Simulation summary

Task: estimate the r²SCAN result for Nb replacing W (NbW) (site 1 of 2) in ordered W0.75Mo0.25Si2 (P2/m) (1-in-6 replacement).
Answer: density of electronic states g(E) within roughly 0.4 eV on either side of the Fermi level 0.167 states/eV per atom

Q: What does GGA-PBE give for a neutral vacancy on the Pt sublattice (VPt) (site 2 of 2) in ordered PtNiGe0.5Si1.5 (Pm) (32-site supercell)?
A: The density of electronic states g(E) within roughly 0.4 eV on either side of the Fermi level is 0.284 states/eV per atom.

Q: What does PBE+D3(BJ) give for a neutral vacancy on the S sublattice (VS) in HfSnS2Se2 (P2/m) ((100)-oriented, in-plane biaxial strain of +0.5%, supercell size 24 atoms)?
A: The density of electronic states g(E) within roughly 0.4 eV on either side of the Fermi level is 0.173 states/eV per atom.

Q: What does GGA-PBE give for SrSi2 (I4_1/amd)?
A: The density of electronic states g(E) within roughly 0.4 eV on either side of the Fermi level is 0.284 states/eV per atom.

Task: estimate the vdW-DF-C09 result for a neutral vacancy on the Ti sublattice (VTi) in Ti3Co3GeSi2 (P31m) (27-site supercell).
Answer: density of electronic states g(E) within roughly 0.4 eV on either side of the Fermi level 0.730 states/eV per atom

Q: What does GGA-PBEsol give for Cd replacing Al (CdAl) (next to 7 Al and 5 Ti) in TiAl (Pmmm) (1-in-12 replacement)?
A: The density of electronic states g(E) within roughly 0.4 eV on either side of the Fermi level is 0.970 states/eV per atom.

Q: What does GGA-PBE give for a neutral N-on-C antisite in Zr4CN3 (R-3m) (32-atom cell)?
A: The density of electronic states g(E) within roughly 0.4 eV on either side of the Fermi level is 0.290 states/eV per atom.

Task: estimate the GGA-PBEsol result for Zn replacing Ge (ZnGe) in C40 TaGe2 (16.7% Zn-doped).
Answer: density of electronic states g(E) within roughly 0.4 eV on either side of the Fermi level 0.302 states/eV per atom

Q: What does WC give for Ta2CuPtAl4 (Cmmm)?
A: The density of electronic states g(E) within roughly 0.4 eV on either side of the Fermi level is 0.953 states/eV per atom.

Q: What does r2SCAN+rVV10 give for Ta substituting for Nb in NbWSe3Te (P3m1) (1 in 4) (remark: doubtful: the average over energy may be far from the value at the Fermi level itself, and can even change the other way)?
A: The density of electronic states g(E) within roughly 0.4 eV on either side of the Fermi level is 0.424 states/eV per atom.

Task: estimate the GGA-PBE result for a neutral Pb-on-Rh antisite in RhPb2 (I4/mcm) (24-atom cell).
Answer: density of electronic states g(E) within roughly 0.4 eV on either side of the Fermi level 0.578 states/eV per atom

Q: What does GGA-PBEsol give for Ge replacing Si (GeSi) (8-fold site) in LaMg4Si3 (P4/mmm) (1-in-12 replacement)?
A: The density of electronic states g(E) within roughly 0.4 eV on either side of the Fermi level is 0.317 states/eV per atom.

Q: What does LDA give for HfMoS4 (Cm) (remark: doubtful)?
A: The density of electronic states g(E) within roughly 0.4 eV on either side of the Fermi level is 0.173 states/eV per atom.

Q: What does GGA-PBE give for Ga3NPAs (Cm)?
A: The density of electronic states g(E) within roughly 0.4 eV on either side of the Fermi level is 0.029 states/eV per atom.

Q: What does rev-vdW-DF2 give for orthorhombic AgF2?
A: The density of electronic states g(E) within roughly 0.4 eV on either side of the Fermi level is 0.558 states/eV per atom.

Task: estimate the TPSS result for a neutral interstitial H atom (H_{i}) in α-Zr (36-site supercell).
Answer: density of electronic states g(E) within roughly 0.4 eV on either side of the Fermi level 1.100 states/eV per atom